Computed values

Crystal	Space group	Functional	Remark	Result
Sc4ZrN5	#71	PET-MAD-S 1.6 (machine-learned potential)	-	shear modulus (Hill average) 169.7 GPa; Young's modulus (Hill average) 399.4 GPa; Poisson's ratio (Hill average) 0.177; longitudinal speed of sound in a polycrystal 9.348 km/s; transverse speed of sound in a polycrystal 5.856 km/s; elastic Debye temperature 852.0 K
Sc2BiSbO8	#71	HSE06 hybrid DFT	-	shear modulus (Hill average) 91.65 GPa; Young's modulus (Hill average) 235.6 GPa; energy of mixing from ScBiO4 and ScSbO4 in the Cmmm structure 1.687 meV/atom; Poisson's ratio (Hill average) 0.285; longitudinal speed of sound in a polycrystal 7.014 km/s; transverse speed of sound in a polycrystal 3.845 km/s
Ti5MnIr6	#10	MACE-MPA-0 (machine-learned potential)	not the ground state	shear modulus (Hill average) 82.14 GPa; Young's modulus (Hill average) 219.4 GPa; Poisson's ratio (Hill average) 0.336; longitudinal speed of sound in a polycrystal 4.950 km/s; transverse speed of sound in a polycrystal 2.463 km/s; elastic Debye temperature 335.2 K
Ti3CrCuTe8	R3m	SevenNet-l3i5 (machine-learned potential)	-	shear modulus (Hill average) 13.45 GPa; Young's modulus (Hill average) 35.93 GPa; highest zone-centre vibration of the computed cell 245.1 cm⁻¹; energy of mixing from Ti4CuTe8 and Cr4CuTe8 in the F-43m structure 1.863 meV/atom; Poisson's ratio (Hill average) 0.336; longitudinal speed of sound in a polycrystal 2.989 km/s
Ga6AlN7	R3m	DFT (PBEsol)	-	shear modulus (Hill average) 107.3 GPa; Young's modulus (Hill average) 270.9 GPa; elastic constant C11 366.2 GPa; elastic constant C12 118.1 GPa
CsF2	#139	PET-MAD-S 1.6 (machine-learned potential)	-	shear modulus (Hill average) 9.68 GPa; Young's modulus (Hill average) 25.07 GPa; Poisson's ratio (Hill average) 0.295; longitudinal speed of sound in a polycrystal 2.795 km/s; transverse speed of sound in a polycrystal 1.508 km/s; elastic Debye temperature 178.2 K
ordered Mg0.75Cd0.25Se0.25Te0.75	#38	PET-OMAD-S+D3(BJ) (machine-learned potential)	-	shear modulus (Hill average) 9.72 GPa; Young's modulus (Hill average) 27.07 GPa; highest zone-centre vibration of the computed cell 291.0 cm⁻¹; energy of mixing from Cd4SeTe3 and Mg4SeTe3 in the Amm2 structure 13.57 meV/atom; Poisson's ratio (Hill average) 0.392; longitudinal speed of sound in a polycrystal 3.534 km/s
Y2PdAs2	P63mc	PET-OMat-S (machine-learned potential)	-	shear modulus (Hill average) 40.38 GPa; Young's modulus (Hill average) 104.8 GPa; elastic constant C11 157.2 GPa; elastic constant C12 85.60 GPa; elastic constant C13 57.78 GPa; elastic constant C33 96.92 GPa
CaMgC3	#31	HSE06 hybrid DFT	-	shear modulus (Hill average) 29.85 GPa; Young's modulus (Hill average) 79.06 GPa; Poisson's ratio (Hill average) 0.325; longitudinal speed of sound in a polycrystal 7.094 km/s; transverse speed of sound in a polycrystal 3.616 km/s; elastic Debye temperature 493.4 K
Fe5Co3NiPd	Cm	MACE-MPA-0 (machine-learned potential)	-	shear modulus (Hill average) 63.80 GPa; Young's modulus (Hill average) 171.9 GPa; highest zone-centre vibration of the computed cell 273.3 cm⁻¹; Poisson's ratio (Hill average) 0.347; longitudinal speed of sound in a polycrystal 5.676 km/s; transverse speed of sound in a polycrystal 2.745 km/s
RbHI2	I4/mcm	HSE06 hybrid DFT	-	shear modulus (Hill average) 4.34 GPa; Young's modulus (Hill average) 11.08 GPa; elastic constant C11 15.90 GPa; elastic constant C12 8.45 GPa; elastic constant C13 4.40 GPa; elastic constant C33 10.76 GPa
W2TiSiC4	#156	PET-MAD-S 1.6 (machine-learned potential)	-	shear modulus (Hill average) 71.90 GPa; Young's modulus (Hill average) 193.0 GPa; elastic constant C11 281.9 GPa; elastic constant C12 120.5 GPa; elastic constant C13 177.3 GPa; elastic constant C33 375.5 GPa